compound & space group & theory & E$_{f}$ [eV per atom] \\
\hline
ScInN$_{2}$ & No. 123 & PET-MAD-S 1.6 (machine-learned potential) & -1.05 \\